Calculated properties

1. SrPb$_3$O$_4$ in I4mm: r2SCAN+rVV10 (remark: doubtful) c-axis length 9.022 Å
2. TiCoGe in P-62m, -2.4% uniaxial strain along [11-20]: DFT (r2SCAN) c-axis length 3.732 Å, D$_{calc}$ 7.412 g cm⁻³, mean nearest-neighbour distance 2.435 Å, shortest Co–neighbor distance in the first coordination shell 2.347 Å, maximum first-shell bond length around cobalt 2.987 Å, mean lateral strain ε$_{lat}$ 0.744 % [experiment: unstrained TiCoGe (Fe2P type, P-62m): a = 6.222, c = 3.728 Å]
3. Y$_3$ScO$_6$ in R$\bar{3}$, [11$\bar{2}$0] axis strained uniaxially by -1%: DFT (r2SCAN) c-axis length 11.01 Å, D$_{calc}$ 4.817 g cm⁻³, mean nearest-neighbour distance 2.149 Å, shortest Sc–neighbor distance in the first coordination shell 2.098 Å, maximum first-shell bond length around scandium 2.145 Å, mean lateral strain ε$_{lat}$ 0.319 %
4. Sc$_2$CoIn in P4/mmm, (100)-plane biaxial strain: -1.5%: DFT (r2SCAN) c-axis length 6.998 Å, D$_{calc}$ 5.844 g cm⁻³, mean nearest-neighbour distance 2.830 Å, shortest Sc–neighbor distance in the first coordination shell 2.752 Å, maximum first-shell bond length around scandium 3.316 Å, out-of-plane strain normal to (100) 1.172 %